Computed values

Compound  Space group  Case  Theory  Density of states N(E) averaged over approximately E_F ± 0.4 eV [states/eV per atom]
Ti3IrSi4  Pmc21  neutral V_Si defect (site 1 of 4), simulation box of 32 atoms  DFT-LDA  0.601